Calculated properties

When gaseous MoCl4(OH) (name: tetrachloro(hydroxo)molybdenum) is calculated with binary-encounter-Bethe (BEB) theory on Hartree-Fock orbitals with an ωB97M-V threshold (remark: not checked against measurements; its ionization threshold is unsure), the electron collisional ionisation rate coefficient in a Maxwellian plasma with kT_e = 2 eV is 2.4e-16 m³/s and the electron collisional ionisation rate coefficient in a Maxwellian plasma with kT_e = 3 eV is 2.4e-15 m³/s.
When gaseous AsI2 (name: arsenic diiodide) is calculated with binary-encounter-Bethe (BEB) theory on G0W0 levels//ωB97X-D3(BJ) (remark: not checked against measurements), the electron collisional ionisation rate coefficient in a Maxwellian plasma with kT_e = 2 eV is 1e-15 m³/s, the electron collisional ionisation rate coefficient in a Maxwellian plasma with kT_e = 3 eV is 6.8e-15 m³/s, the electron collisional ionisation rate coefficient in a Maxwellian plasma with kT_e = 5 eV is 3.6e-14 m³/s and the electron collisional ionisation rate coefficient in a Maxwellian plasma with kT_e = 10 eV is 1.5e-13 m³/s.
When gaseous Cr(C2Me2)(CO)4 (name: (2-butyne)tetracarbonylchromium) is calculated with binary-encounter-Bethe (BEB) theory on Hartree-Fock orbitals with an ωB97M-V threshold (remark: not checked against measurements), the electron collisional ionisation rate coefficient in a Maxwellian plasma with kT_e = 2 eV is 6e-16 m³/s, the electron collisional ionisation rate coefficient in a Maxwellian plasma with kT_e = 3 eV is 3.9e-15 m³/s, the electron collisional ionisation rate coefficient in a Maxwellian plasma with kT_e = 5 eV is 2.4e-14 m³/s and the electron collisional ionisation rate coefficient in a Maxwellian plasma with kT_e = 10 eV is 1.3e-13 m³/s.
We ran binary-encounter-Bethe (BEB) theory on Hartree-Fock orbitals with an ωB97M-V threshold on gaseous B(NH2)(NHtBu)2 (name: aminobis(tert-butylamino)borane) (remark: not checked against measurements) and found that its electron collisional ionisation rate coefficient in a Maxwellian plasma with kT_e = 2 eV is 6.8e-16 m³/s, its electron collisional ionisation rate coefficient in a Maxwellian plasma with kT_e = 3 eV is 5.1e-15 m³/s, its electron collisional ionisation rate coefficient in a Maxwellian plasma with kT_e = 5 eV is 3.4e-14 m³/s and its electron collisional ionisation rate coefficient in a Maxwellian plasma with kT_e = 10 eV is 1.9e-13 m³/s.
We ran binary-encounter-Bethe (BEB) theory on G0W0 levels//ωB97X-D3(BJ) on gaseous InMe2(SMe) (name: (methanethiolato)dimethylindium) (remark: not checked against measurements) and found that its electron collisional ionisation rate coefficient in a Maxwellian plasma with kT_e = 2 eV is 8.1e-16 m³/s, its electron collisional ionisation rate coefficient in a Maxwellian plasma with kT_e = 3 eV is 5.5e-15 m³/s, its electron collisional ionisation rate coefficient in a Maxwellian plasma with kT_e = 5 eV is 3.1e-14 m³/s and its electron collisional ionisation rate coefficient in a Maxwellian plasma with kT_e = 10 eV is 1.4e-13 m³/s.
When gaseous Mo(iPrCp)2H (name: hydridobis(isopropylcyclopentadienyl)molybdenum) is calculated with binary-encounter-Bethe (BEB) theory on G0W0 levels//ωB97X-D3(BJ) (remark: not checked against measurements), the electron collisional ionisation rate coefficient in a Maxwellian plasma with kT_e = 2 eV is 3.5e-15 m³/s, the electron collisional ionisation rate coefficient in a Maxwellian plasma with kT_e = 3 eV is 1.8e-14 m³/s, the electron collisional ionisation rate coefficient in a Maxwellian plasma with kT_e = 5 eV is 9e-14 m³/s and the electron collisional ionisation rate coefficient in a Maxwellian plasma with kT_e = 10 eV is 4e-13 m³/s.
When gaseous BCl3(OMe2) (name: trichloro(dimethyl ether)boron) is calculated with binary-encounter-Bethe (BEB) theory on G0W0 levels//ωB97X-D3(BJ) (remark: not checked against measurements), the electron collisional ionisation rate coefficient in a Maxwellian plasma with kT_e = 2 eV is 3.9e-16 m³/s, the electron collisional ionisation rate coefficient in a Maxwellian plasma with kT_e = 3 eV is 3.6e-15 m³/s, the electron collisional ionisation rate coefficient in a Maxwellian plasma with kT_e = 5 eV is 2.5e-14 m³/s and the electron collisional ionisation rate coefficient in a Maxwellian plasma with kT_e = 10 eV is 1.4e-13 m³/s.
When gaseous P(SiH3) (name: (silyl)phosphorus) is calculated with binary-encounter-Bethe (BEB) theory on G0W0 levels//ωB97X-D3(BJ) (remark: not checked against measurements), the electron collisional ionisation rate coefficient in a Maxwellian plasma with kT_e = 2 eV is 3.4e-16 m³/s, the electron collisional ionisation rate coefficient in a Maxwellian plasma with kT_e = 3 eV is 2.7e-15 m³/s, the electron collisional ionisation rate coefficient in a Maxwellian plasma with kT_e = 5 eV is 1.6e-14 m³/s and the electron collisional ionisation rate coefficient in a Maxwellian plasma with kT_e = 10 eV is 7.4e-14 m³/s.
When gaseous VH(OEt)3 (name: triethoxohydridovanadium) is calculated with binary-encounter-Bethe (BEB) theory on G0W0 levels//ωB97X-D3(BJ) (remark: not checked against measurements), the electron collisional ionisation rate coefficient in a Maxwellian plasma with kT_e = 2 eV is 5.4e-16 m³/s, the electron collisional ionisation rate coefficient in a Maxwellian plasma with kT_e = 3 eV is 4.7e-15 m³/s, the electron collisional ionisation rate coefficient in a Maxwellian plasma with kT_e = 5 eV is 3.2e-14 m³/s and the electron collisional ionisation rate coefficient in a Maxwellian plasma with kT_e = 10 eV is 1.8e-13 m³/s.
When gaseous SbH2(OtBu) (name: (tert-butoxo)dihydridoantimony) is calculated with binary-encounter-Bethe (BEB) theory on Hartree-Fock orbitals with an ωB97M-V threshold (remark: not checked against measurements), the electron collisional ionisation rate coefficient in a Maxwellian plasma with kT_e = 2 eV is 3.9e-16 m³/s, the electron collisional ionisation rate coefficient in a Maxwellian plasma with kT_e = 3 eV is 3.2e-15 m³/s, the electron collisional ionisation rate coefficient in a Maxwellian plasma with kT_e = 5 eV is 2.1e-14 m³/s and the electron collisional ionisation rate coefficient in a Maxwellian plasma with kT_e = 10 eV is 1.1e-13 m³/s.
We ran binary-encounter-Bethe (BEB) theory on G0W0 levels//ωB97X-D3(BJ) on gaseous NbO(OMe) (name: methoxooxoniobium) (remark: not checked against measurements) and found that its electron collisional ionisation rate coefficient in a Maxwellian plasma with kT_e = 2 eV is 8.1e-16 m³/s, its electron collisional ionisation rate coefficient in a Maxwellian plasma with kT_e = 3 eV is 4.5e-15 m³/s, its electron collisional ionisation rate coefficient in a Maxwellian plasma with kT_e = 5 eV is 2.2e-14 m³/s and its electron collisional ionisation rate coefficient in a Maxwellian plasma with kT_e = 10 eV is 9.5e-14 m³/s.